Calculated properties

the reaction Ti(CH3)Cp2* → TiCp2* + CH3* on Si/Ti-terminated Ti5Si3(0001) by rev-vdW-DF2 (remark: this method puts whole depositions too far uphill; the program warned about an electronic state; an adsorbate's ring lies on the surface, and has nearly left its metal) → reaction energy with each species adsorbed separately -0.87 eV
bixbyite Y2O3, Al_Y, 6-fold O-coordinated Y site, mean distance 2.28 Å, total magnetic moment 2 μB for q = +2 and 1 μB for q = +1 by r2SCAN (remark: one charge would lose its carrier to a band; from an extrapolated curve; such values missed their lab check) → E(q = +2, R_eq of q = +1) − E(q = +2, R_eq of q = +2) 0.63 eV, S (q = +2, from the q = +1 geometry) 16
rhombohedral Bi3SbTe6 (R-3m), As_i, alloy with an ordered atomic arrangement by G0W0@r²SCAN + r²SCAN+rVV10 relaxation energies (remark: a lower state may be missing; spin-orbit coupling matters here, and is left out; not converged with the cell's size; not checked against measurements) → (1+/1-) transition level above the valence band 0.45 eV
the reaction Ru(dmbd)(CO)3* → Ru(dmbd)(CO)2* + CO* on Al-terminated RuAl(100) precovered with 6.2 CH3 per nm², 1.61 nm² cell, dmbd: 2,3-dimethylbutadiene by harmonic transition-state theory on RPBE//rev-vdW-DF2 (remark: the barrier may be too high, as the path starts above the reactants' lowest state; a lower path may have been missed; DFT didn't follow the whole path; may be too fast, as any rise to the separated fragments isn't counted; the reactant is unbound in this method, so this means little) → log₁₀ of the forward rate constant k_f (s⁻¹) at 200 °C -18.9, log₁₀ of the forward rate constant k_f (s⁻¹) at 300 °C -13.7, log₁₀ of the forward rate constant k_f (s⁻¹) at 400 °C -10.0
Al2O3/GaN(0001) interface with a nearby nitrogen vacancy, 1.5 Å from the Al2O3/Ga-face GaN(0001) interface (interface 1), on the GaN side by TASK (remark: one site in one model; the defect moves or rebonds away from this site; includes a wider rearrangement of the stack; the same calculation in HSE06 missed its lab check) → E_t − E_v (+3/+1), GaN 1.23 eV
amorphous In-Ga-Zn oxide (In:Ga:Zn = 2:3:1), Ga atom (bonded to 4 O at 1.84 to 1.88 Å) (the lower in coupling of 2 such), defect-free, quenched sample 7 by LAK on r²SCAN geometries (remark: such values missed their lab check; a learned potential made the glass) → ⁷¹Ga QCC (C_Q) -15.7 MHz
bare, distorted (100) surface of cubic TaN, Mo atom (bonded to 5 Cl, and to N and 2 Ta of the surface) of intact adsorbed MoCl5, adsorbed at a surface density of 0.65 × 10¹⁴ per cm² by r²SCAN+rVV10 (remark: the thin slab distorts; the surface is metastable, as it has a lower form; may be in another magnetic state) → smallest bond length d(Mo–Cl) 2.39 Å, longest Mo–Cl bond length 2.52 Å, adsorbate–surface Mo–N bond length 2.23 Å, adsorbate–surface Mo–Ta bond length 2.76 Å, vertical position with respect to the top non-H surface atom prior to adsorption 1.6 Å
α-Al2O3 (R-3c), Na_Al, charge +1, spin 3/2, about C3 symmetry, nucleus: Al with 6 O at 1.78 to 2.03 Å, 1.96 Å from the atom with the most spin, mean of 3 alike by HSE06 (remark: the ground state is unsure; the isotropic part lacks core polarization) → principal ²⁷Al hyperfine coupling of smallest magnitude -4.69 MHz, aluminum-27 A-tensor principal value ranked second by magnitude -5.47 MHz, principal ²⁷Al hyperfine coupling of largest magnitude -5.79 MHz